Formula & Space group & Functional & Result \\
\hline
CaCu3O4 & Pm-3n & r2SCAN meta-GGA & nearest neighbours (Cu–O) 1.96 Å; nearest neighbours (Ca–O) 2.40 Å \\
HfRuGa & P-62m & r2SCAN meta-GGA & nearest neighbours (Ru–Ga) 2.48 Å; nearest neighbours (Hf–Ga) 2.73 Å \\
C20H26FNO2 & P1 & r2SCAN+rVV10 & nearest neighbours (C–H) 1.08 Å; nearest neighbours (C–N) 1.15 Å; nearest neighbours (C–O) 1.20 Å; nearest neighbours (C–F) 1.38 Å; nearest neighbours (C–C) 1.39 Å \\
C10H11NOS & P-1, no. 2 & r2SCAN+rVV10 & nearest neighbours (C–H) 1.08 Å; nearest neighbours (C–O) 1.23 Å; nearest neighbours (C–N) 1.35 Å; nearest neighbours (C–C) 1.37 Å; nearest neighbours (C–S) 1.72 Å \\
RaCrN2 & Cmce, no. 64 & r2SCAN meta-GGA & nearest neighbours (Cr–N) 1.79 Å; nearest neighbours (Ra–N) 2.88 Å \\
Sc5PTe4 & R-3m, no. 166 & r2SCAN meta-GGA & nearest neighbours (Sc–P) 2.66 Å; nearest neighbours (Sc–Te) 2.91 Å \\
Ba2AuP3 & P2_1/c, no. 14 & r2SCAN+rVV10 & nearest neighbours (P–P) 2.21 Å; nearest neighbours (Au–P) 2.43 Å; nearest neighbours (Ba–P) 3.20 Å \\
Sc6InGa5 & Immm, no. 71 & r2SCAN meta-GGA & nearest neighbours (Sc–Ga) 2.88 Å; nearest neighbours (Sc–In) 2.97 Å \\
K2BaSiTe4 & I-42m, no. 121 & r2SCAN+rVV10 & nearest neighbours (Si–Te) 2.55 Å; nearest neighbours (K–Te) 3.39 Å; nearest neighbours (Ba–Te) 3.40 Å \\
Ca3Mn2AmO8 & P4mm & r2SCAN+U & nearest neighbours (Mn–O) 1.88 Å; nearest neighbours (Am–O) 2.20 Å; nearest neighbours (Ca–O) 2.21 Å \\
Li3Ce2YSe6 & C2/m, no. 12 & r2SCAN meta-GGA & nearest neighbours (Li–Se) 2.80 Å; nearest neighbours (Y–Se) 2.87 Å; nearest neighbours (Ce–Se) 2.97 Å \\
CaYSi2 & Cmcm & r2SCAN meta-GGA & nearest neighbours (Si–Si) 2.40 Å; nearest neighbours (Y–Si) 2.98 Å; nearest neighbours (Ca–Si) 3.09 Å \\